First-principles data

Task: estimate the HSE06 result for Ti substituting for Mn in CrMn2Si [Fm-3m] (1 in 16).
Answer: ΔE_sub -0.25 eV